First-principles data

Calculations on Cu4InSbSn2 (Pmm2) with N12 yield a density of states within about 0.2 eV of the Fermi level of 0.363 states/eV per atom.
With DFT-LDA, we obtain for TaRu4Ge3 (I4/mmm) a density of states within about 0.2 eV of the Fermi level of 0.760 states/eV per atom.
Calculations on La2CuAu3Pb4 (P-4m2) (on the lattice of La2CuAu3Sn4) with GGA-PBEsol (remark: doubtful) yield a density of states within about 0.2 eV of the Fermi level of 0.350 states/eV per atom.
Calculations on CuTa (R-3m) with HSE yield a density of states within about 0.2 eV of the Fermi level of 0.558 states/eV per atom and a mean Fermi velocity of 6.886 10⁵ m/s.
Calculations on La2Ni3Pt (R-3m) (constrained to the Ca2PtNi3 lattice) with GGA-PBEsol yield a density of states within about 0.2 eV of the Fermi level of 0.571 states/eV per atom, a shear modulus (Hill average) of 57.97 GPa, a Young's modulus (Hill average) of 156.8 GPa, an elastic constant C11 of 261.4 GPa, an elastic constant C12 of 139.3 GPa and an elastic constant C13 of 133.8 GPa.
Calculations on CoMo2W (R-3m) with GGA-PBEsol yield a density of states within about 0.2 eV of the Fermi level of 0.996 states/eV per atom, a mean Fermi velocity of 4.101 10⁵ m/s, a spin polarisation near the Fermi level of -11.55 % and a largest spin moment on one atom of 0.881 μB.
Calculations on CoFePd (Imm2) with GGA-PBEsol yield a density of states within about 0.2 eV of the Fermi level of 1.096 states/eV per atom, a mean Fermi velocity of 2.568 10⁵ m/s, a spin polarisation near the Fermi level of -73.35 % and a largest spin moment on one atom of 2.743 μB.
Calculations on Hg2CuTi-type CoGeMn2 (biaxially strained by -2.25% in the (001) plane, cell otherwise fixed) with r2SCAN-L (remark: doubtful) yield a density of states within about 0.2 eV of the Fermi level of 0.694 states/eV per atom, a mean Fermi velocity of 1.502 10⁵ m/s, a spin polarisation near the Fermi level of 99.62 %, a largest spin moment on one atom of 2.845 μB, an energy relative to the unstrained cell of 17.55 meV/atom and a mean in-plane stress, positive in tension of -8.964 GPa.
With r2SCAN+D3(BJ), we obtain for TaTe6Zr2 (C2/m) (+3% [100]/[010] shear strain) a density of states within about 0.2 eV of the Fermi level of 0.432 states/eV per atom, an energy relative to the unstrained cell of 1.979 meV/atom and a shear stress of 0.714 GPa.
Calculations on SSeTi (Cm) (constrained to the VSSe lattice) with BEEF-vdW yield a density of states within about 0.2 eV of the Fermi level of 0.296 states/eV per atom.
With GGA-PBEsol, we obtain for Rh5Ni2 (I4/mmm) a density of states within about 0.2 eV of the Fermi level of 1.567 states/eV per atom, a spin polarisation near the Fermi level of -10.76 % and a largest spin moment on one atom of 0.325 μB.
Calculations on MgAg5Al4 (P4/mmm) (on the lattice of MgPd5Al4) with GGA-PBEsol yield a density of states within about 0.2 eV of the Fermi level of 0.238 states/eV per atom, an elastic constant C11 of 164.3 GPa, an elastic constant C12 of 174.7 GPa, an elastic constant C13 of 179.5 GPa, an elastic constant C33 of 156.0 GPa and an elastic constant C44 of 85.27 GPa.
With optB86b-vdW, we obtain for C15 PuRu2 a density of states within about 0.2 eV of the Fermi level of 2.520 states/eV per atom, a spin polarisation near the Fermi level of 57.18 % and a largest spin moment on one atom of 4.758 μB.
Calculations on Pd2Pt5Zn (I4/mmm) (+1.2% (100) biaxial strain) with r²SCAN yield a density of states within about 0.2 eV of the Fermi level of 0.945 states/eV per atom, an energy relative to the unstrained cell of 2.682 meV/atom and a mean in-plane stress, positive in tension of 2.372 GPa.
With r2SCAN+rVV10, we obtain for Hg2MgSSe2 (P3m1) a density of states within about 0.2 eV of the Fermi level of 0.339 states/eV per atom.
With GGA-PBEsol, we obtain for C3Sn2Zr5 (R-3m) a density of states within about 0.2 eV of the Fermi level of 0.285 states/eV per atom.
Calculations on MgSc2N (P63/mmc) (-3% biaxial strain in the (0001) plane) with r²SCAN yield a density of states within about 0.2 eV of the Fermi level of 0.933 states/eV per atom and a mean in-plane stress, positive in tension of -7.647 GPa.
With HSE, we obtain for AuIn5Y3 (P-62m) a density of states within about 0.2 eV of the Fermi level of 0.383 states/eV per atom, a shear modulus (Hill average) of 37.28 GPa, a Young's modulus (Hill average) of 94.71 GPa, an elastic constant C11 of 105.1 GPa, an elastic constant C12 of 55.63 GPa and an elastic constant C13 of 44.39 GPa.
With HSEsol, we obtain for HgSb2 (P-3m1) a density of states within about 0.2 eV of the Fermi level of 0.275 states/eV per atom and a mean Fermi velocity of 8.961 10⁵ m/s.
With r2SCAN+rVV10, we obtain for C3Hf2Mo2 (R-3m) a density of states within about 0.2 eV of the Fermi level of 0.504 states/eV per atom.
Calculations on Al2Ir3Ta (P4/mmm) with SCAN yield a density of states within about 0.2 eV of the Fermi level of 0.260 states/eV per atom.
Calculations on Sb2Zn (P-3m1) (constrained to the CdSb2 lattice) with DFT-LDA yield a density of states within about 0.2 eV of the Fermi level of 0.411 states/eV per atom and a mean Fermi velocity of 8.459 10⁵ m/s.
Calculations on AgAlCuNi (Pmmm) (+3% (001) biaxial strain) with mBEEF yield a density of states within about 0.2 eV of the Fermi level of 0.402 states/eV per atom, a mean Fermi velocity of 6.116 10⁵ m/s and a mean in-plane stress, positive in tension of 4.421 GPa.
Calculations on Al2GeLa2Pb3 (P3m1) (+1.6% axial strain along [11-20] at fixed cross-section) with HSE yield a density of states within about 0.2 eV of the Fermi level of 0.418 states/eV per atom, an energy relative to the unstrained cell of 1.976 meV/atom and a uniaxial stress, positive in tension of 1.352 GPa.